formula, space group, system, functional, remark, result
W(110) with a terrace F coverage of 3.5 nm⁻², -, "etch step *WOF + *F → WOF2(g) (the W is an adatom, and takes F from the terrace), lateral cell area of 1.13 nm²", r²SCAN+rVV10, a structure isn't fully relaxed; its electronic state is in doubt; the open-shell product is less sure, zero-point correction to the reaction energy to the separated products -0.03 eV
otherwise H-terminated Si(001)-2×1, -, "band of the bend of GeH bonded to Ge and two Si (the lower in wavenumber of 2 such; one mode per cell) at the reacting site after the step H2O(g) → OH* + H* (at the two atoms of one dimer (bare Ge and bare Ge)), lateral cell size 2.4 nm²", PBEsol, not checked against measurements; the product may have lower forms, I_IR per cell (E ⊥ surface) 0.3 km/mol
bcc W(110)/bcc Mo(110) (2 ML)/bcc W(110) trilayer, -, "layers bottom-up, max. strain 0.4%, close-packed directions parallel", PBEsol + Landauer transport, the same calculation in r2SCAN missed its lab check on sharp joins of pure metals; an idealized interface, RA product 0.165 fΩ m²; mean reflection coefficient for electrons 12.8 %; G/A (Landauer) 0.7752 ×10¹⁵ S/m²
amorphous InGaZnO4 with one O atom replaced by N, -, "local environment of the original O: three In–O bonds (2.06, 2.21, 2.24 Å), one Zn–O bond (2.16 Å)", HSE06, "a learned potential made the glass; not checked against measurements, and a related check on crystals missed; one site in one model; includes a lasting rearrangement of the glass", (+/-) transition level above the valence band 1.24 eV
OsAl, "Pm-3m, cubic", "one B atom captured by the Os monovacancy, B coordination: 7 Os + 1 Al, one Al shifted from Al site to Os site, includes vacancy creation, B source: B2H6 (H2 evolved), reference for removed Os: pure element", RPBE on rescaled r²SCAN geometries, not checked against measurements, E_sol (no ZPE) 1.89 eV; solution energy including r2SCAN zero-point energy 1.52 eV
the fourth transition state in the aqueous cleavage of the Si-O bond of SiF3-OSiH3 (a cluster model of SiO2) by water (helped by F⁻), -, "3 further explicit waters, etchant at 1 mol/L, associative path; at this point: Si-F breaks and H transfer", ωB97M-V/SMD//B3LYP-D4, -, Si-O Wiberg bond order (bond to the leaving group) 0.62; partial charge on the central Si from IAO population analysis 1.96 e; IAO atomic charge on the departing O atom -1.04 e
β-Si3N4(0001) surface with 6.0 NH2 groups and 6.0 NH groups per nm², -, "etch step (*N)2(*NH)Si(OCH3) + HF(g) → (*N)2SiF(OCH3)···*NH2 (HF adding across the Si-N back bond (to *NH)), periodic slab with a lateral area of 1.50 nm²", HSE06-D3(BJ)//r²SCAN+rVV10, -, "calculated initial thin-slab band gap including surface states 4.23 eV; highest occupied level of the slab relative to the vacuum level before reaction -4.88 eV; vacuum-referenced lowest unoccupied eigenvalue of the slab prior to the step -0.65 eV; calculated HOMO–LUMO gap of the thin slab at the transition state, including surface states 4.39 eV; calculated band gap of the thin slab with adsorbed products, including surface states 4.23 eV"
adsorbate-free Mo (110) facet, -, "Cl atom (in Cl4Ta; bonded to Ta, and to 2 Mo of the surface; one of 2 alike) of the adsorbed product of the step TaCl5 → TaCl4* + Cl*, surface coverage 0.89 nm⁻²", r²SCAN ΔSCF on r²SCAN+rVV10 geometries, not checked against measurements; the product may have lower forms, "shift in chlorine 2p3/2 binding energy, referred to the vacuum level by adding the adsorbate-free surface's work function, from the average for nonequivalent Ta-bonded Cl atoms in TaCl5 vapor -2.10 eV; initial-state part of the Cl 2p3/2 shift (relative to Cl bonded to Ta in gaseous TaCl5, the mean over its unlike such atoms, after adding the adsorbate-free surface's work function) 0.39 eV; final-state (screening) part of the Cl 2p3/2 shift (relative to Cl bonded to Ta in gaseous TaCl5, the mean over its unlike such atoms, after adding the adsorbate-free surface's work function) -2.49 eV"
TiHBr3 adsorbed on Al-terminated γ-TiAl(110), -, -, optB88-vdW//rev-vdW-DF2, the same calculation in rev-vdW-DF2 missed its lab check, "reaction energy of formation from solid titanium, gaseous HBr and gaseous H2 -6.33 eV"
"the aqueous conversion of [Al(C6H4O2)(H2O)4]⁺ (octahedral, singlet, ligand bound by 2 phenolic O) to [Al(C6H5O2)(OH)(H2O)4]⁺ (octahedral, singlet, ligand bound by 1 phenolic O, protonated at phenolic O)", -, "balanced by liquid water; ligand, in any protonation state: catecholate", PBE0-D3(BJ)/SMD//B3LYP-D4 with no outer waters, not checked against measurements, change in standard Gibbs free energy at 25 °C 33.9 kJ/mol
Σ13 (31-40)[0001] symmetric tilt grain boundary in hcp Ti, -, -, LDA + Landauer transport, the same calculation in r2SCAN missed its lab check; a lower structure may exist; its magnetic state is unsure, "specific resistance, ↑ spin channel only 4.25 fΩ m²; specific resistance of the spin-down channel 4.25 fΩ m²"
"ZnO (wurtzite), Li content 8.33% and Al content 8.33% of cation sites", -, "unstressed, disorder represented by a single Zn40Li4Al4O48 quasirandom cell", r²SCAN+rVV10, -, average Born dynamical charge of Zn transverse to the c axis 2.05 e; mean Z*_zz of Zn (z ∥ c) 2.09 e; average Born dynamical charge of Li transverse to the c axis 1.02 e; mean Z*_zz of Li (z ∥ c) 1.06 e; average Born dynamical charge of Al transverse to the c axis 2.70 e; mean Z*_zz of Al (z ∥ c) 2.72 e
M-phase (P21/c) Hf0.5Zr0.5O2 (010) film with 6 layers of metal ions and vacuum on both sides, -, "alternating planes of hafnium and zirconium, uptake of 1 H2O per 27 Å² cell on each face", r²SCAN+rVV10, not checked against measurements, excess energy over the bulk monoclinic (P21/c) polymorph and free H2O molecules at 0 K 218.3 meV per cation
"Br–Y pair (neutral atoms, isolated)", -, "lowest-energy electronic solution found, head-on encounter, energy as E_CM", scalar-relativistic ωB97M-V, not checked against measurements, closest-approach distance at 1 eV 1.903 Å; closest-approach distance at 3 eV 1.837 Å; closest-approach distance at 10 eV 1.681 Å; closest-approach distance at 30 eV 1.459 Å; closest-approach distance at 100 eV 1.153 Å; closest-approach distance at 300 eV 0.877 Å
amorphous 2:1:3 indium-gallium-zinc oxide, -, "O atom (bonded to 2 In, 1 Ga and 1 Zn; 3.38 Å from the defect) at interstitial H (charge -1; as H on metal; nearest metals In at 1.7 Å, Ga at 2.6 Å, Zn at 2.7 Å, Ga at 2.8 Å and Zn at 3.1 Å)", r2SCAN, such values missed their lab check; a learned potential made the glass; usually not the lowest form at this charge; includes a lasting rearrangement of the glass, ¹⁷O quadrupolar coupling constant C_Q 1.28 MHz; asymmetry parameter η of the electric field gradient tensor 0.84
reaction Ru(dmbd)(CO)3* → Ru(CH3C(CH)C(CH2)CH3)(CO)3* + H* on Ru(0001) precovered with 10.1 H per nm², -, "1.59 nm² cell, dmbd: 2,3-dimethylbutadiene", rev-vdW-DF2, this method missed its lab check on clean surfaces' barriers; the search may have missed a lower arrangement of the layer, reaction barrier measured from the adsorbed reactant 0.66 eV; transition-state energy relative to the gas-phase reactant -2.47 eV
Ti(NH2)F3(ads) → Ti(NH2)F2(ads) + F(ads) on TiN(100) with mixed N/Ti termination, -, -, RPBE//rev-vdW-DF2, -, reaction barrier measured from the adsorbed reactant 1.78 eV
H3O⁺-assisted hydrolysis of Si(OH)2F–OSiH3 (a cluster mimicking SiO2) at the Si–O bond in water, -, "plus 4 explicit H2O, etchant conc. 1 M, proceeding associatively", ωB97M-V/C-PCM//B3LYP-D4, "this method missed its lab check; probably too high, as the hydronium must stay beside the bond", ΔG(separated reactants → reactant complex) at 25 °C 26.4 kJ/mol; free energy of the Si–O bond-forming transition state TS1 relative to the isolated reactants at 25 °C 58.1 kJ/mol; ΔG of the first intermediate (adduct) vs. separated reactants at 25 °C 52.6 kJ/mol; free energy of intermediate 2 (an adduct) with respect to the isolated reactants at 25 °C 78.0 kJ/mol; free energy of the H-transfer transition state TS3 relative to the isolated reactants at 25 °C 87.1 kJ/mol; Gibbs energy of the third reaction intermediate (adduct) minus the summed Gibbs energies of the individual reactants at 25 °C 71.0 kJ/mol
rutile TiO2 with 2 Al_Ti and 1 V_O per 8-f.u. cell, -, "lowest arrangement found, (101) film strained 50% of the way to the lattice of IrO2, space group P1", PBEsol, not checked against measurements, strain energy relative to the unstrained cell 0.9 meV per formula unit; in-plane stress (σ_xx + σ_yy)/2 (tensile positive) -0.3 GPa; in-plane film strain due to the basal lattice mismatch (positive if tensile) -0.83 %; film in-plane strain set through cell parameter c (positive in tension) 3.51 %
"freestanding HfO2 membrane with (210) faces and 3 cation layers, derived from the antipolar orthorhombic Pbca polymorph", -, "pristine surface, indexed using lattice parameters 10.0, 5.2 and 5.0 Å", LDA on r²SCAN+rVV10 geometries, not checked against measurements, energy of the parent bulk crystal relative to the bulk monoclinic (P21/c) phase 28.9 meV per cation
gaseous SBr, -, name: sulfur monobromide, binary-encounter-Bethe (BEB) theory on Hartree-Fock orbitals with an ωB97M-V threshold, not checked against measurements, maximum total EI cross section 7.41 Å²; electron energy at the ionization cross section maximum 62 eV
"splitting of surface-bound CH3NH2 into surface-bound CH2NH2 and one hydrogen adatom on the nickel/silicon-terminated (010) face of NiSi (b the shortest axis, c the longest)", -, -, harmonic transition-state theory on rev-vdW-DF2, this method missed its lab check on barriers, "log10(k_1/s⁻¹), forward step, T = 200 °C -0.8; log10(k_1/s⁻¹), forward step, T = 300 °C 1.5; log10(k_1/s⁻¹), forward step, T = 400 °C 3.1; log₁₀(k_−1/s⁻¹), reverse step, per site with θ = 1 for each reacting adsorbate, T = 300 °C -1.8; log₁₀ of the surface reaction probability per collision from the gas phase at 300 °C -3.5"
"dried amorphous SiO2, with strained, exposed Si and 1.4 free OH per nm²", -, "reaction Mo(CO)6 → Mo(CO)5* + CO, 1.45 nm² cell", optB88-vdW//r²SCAN+rVV10, r2SCAN+rVV10 missed its lab check on barriers; one patch of a glass that a learned potential made; the slab has a lower form, reaction barrier from the adsorbed state 1.24 eV; E_TS relative to the separated reactants 0.41 eV
amorphous 1:3:2 indium-gallium-zinc oxide, -, "Ga atom (bonded to 4 O at 1.81 to 1.88 Å), no defects, quench #1", LAK on r²SCAN geometries, such values missed their lab check; a learned potential made the glass, NQCC C_Q for Ga-71 11.6 MHz
the gas-phase dissociative electron attachment e⁻ + Ru(Me-amd)2(CO) → Ru(Me-amd)(CO) + Me-amd⁻, -, "Me-amd: N,N'-dimethylacetamidinato", r²SCAN-D4//ωB97X-D3(BJ), not checked against measurements, minimum energy thermochemically required for the reaction at 0 K 1.99 eV
hexagonal ZnO (P63mc) in which In substitutes for 2.08% of the Zn (dopant concentration 8.8×10²⁰ cm⁻³), -, "neutral dopants in a periodic supercell, undoped r2SCAN lattice parameters, without SOC", HSE06 on r²SCAN geometries, not checked against measurements, "E_F − E_C (rigid-band approximation, undoped host at the same electron concentration) 1.011 eV; density of states at the Fermi energy for a rigid-band model of the pristine host with equal electron density 1.7e+21 per eV per cm³"
"Sr-doped m-HfO2 (P21/c, 6.25% cation substitution, charge-compensating vacancies at 3.12% of O sites, dopants sequentially filling neighboring cation planes normal to the polar-phase b axis)", -, unstrained Hf30Sr2O62 supercell, r2SCAN, not checked against measurements, "min(a_pc, b_pc, c_pc) 5.121 Å; intermediate pseudo-cubic cell parameter 5.238 Å; length of the longest pseudocubic cell edge 5.315 Å"
"Al2O3(0001) (α phase, clean surface)", -, "Cl atom (bonded to Mo; one of 2 alike) of intact adsorbed MoOCl4, surface coverage 0.73 nm⁻²", PBEsol ΔSCF on r²SCAN+rVV10 geometries, "not checked against measurements; partly dissociated, with a bond stretched by over 18%; a bond of the surface opens; less sure, as electrons probably drifted into a level that the hole pulls down; a charge-transfer final state, so the main line may lie higher", Cl 2p3/2 core-electron binding energy shift (ΔCEBE) relative to Cl bound to Mo in an isolated MoOCl4 molecule -1.68 eV
aqueous oxidation of the Si-H bond of Si(OSiH3)(SiH3)2-H (a cluster model of silicon's native oxide) by peracetic acid, -, "3 more waters included explicitly, 1 mol dm⁻³ etchant, oxidation proceeds stepwise", PBE0-D3(BJ)/SMD//B3LYP-D4, this method missed its lab check; the change with temperature is unreliable, log10 of the reaction rate per bond in 1/s from the Eyring equation at 80 °C with 1 M etchant -2.4
Ca-doped polar orthorhombic ZrO2 (Pca2₁) with Ca on 3.12% of cation sites and charge-compensating vacancies on 1.56% of O sites, -, "(111) film biaxially strained by -3%, one Zr31CaO63 SQS, P reversal in 32 f.u., lowest path found, path unconstrained", HSE06 on r²SCAN+rVV10 geometries, not checked against measurements; the path passes a structure below both polar states, ferroelectric switching barrier 23.3 meV per formula unit
beta-SiC, -, "Al substitutional on Si (Al_Si), charge state -1", PBEsol, -, aluminum–carbon distance for the 4 closest carbon neighbors 1.97 Å; Al–C bond-stretching force constant (4 nearest C neighbours) 8.8 eV/Å²
amorphous 3:1:1 indium-gallium-zinc oxide, -, "O atom (neighbours Ga at 1.83 Å (which has 4 O), Zn at 2.02 Å (4 O), In at 2.22 Å (5 O), In at 2.41 Å (6 O); 3.08 Å from the defect) at an O vacancy (charge +2; the missing O was bonded to 2 In, 1 Ga and 1 Zn; nearest metals Zn at 2.1 Å, In at 2.5 Å, In at 2.5 Å, Ga at 2.7 Å and In at 3.5 Å)", r2SCAN, "not checked against measurements; a learned potential made the glass; includes a lasting rearrangement of the glass; without the cell's charged background, about 0.2 eV higher per unit of positive charge; with the core hole its sign may differ", O 1s XPS binding energy shift (initial-state approximation) referenced to the mean of all O sites in the defect-free film 0.28 eV; initial-state O 1s core-level binding energy shift relative to the same atom in the defect-free structure 0.68 eV